| crystal | space group | theory | calculated bandgap [eV] |
|---|---|---|---|
| Gd(SH)2Cl | P21/m | r²SCAN+rVV10 | 2.58 |
| SnInSc | P21/c | r2SCAN meta-GGA | 0.00 |